{"formula": "ordered Na0.8Li0.2I", "sg": "Immm", "case": "neutral lithium vacancy (V_Li), 50-atom supercell", "xc": "r²SCAN", "average outward relaxation of the first-neighbor shell around the defect [Å]": 0.141, "maximum host-atom displacement Δr_max [Å]": 0.198}
{"formula": "Sc2HfPd9", "sg": "P4/mmm", "case": "neutral palladium vacancy (V_Pd) (site 3 of 4), 24-atom supercell", "xc": "r²SCAN", "average outward relaxation of the first-neighbor shell around the defect [Å]": -0.022, "maximum host-atom displacement Δr_max [Å]": 0.038}